First-principles data

Crystal; Space group; Method; Remark; Energy of mixing from Cs2Li3Br5 and Cs2Na3Br5 in the C2/m structure [meV/atom]
monoclinic ordered Cs₀.₄Na₀.₂Li₀.₄Br; C2/m, #12; PBEsol; doubtful: the cell and its end members may not have kept one structure; -16.03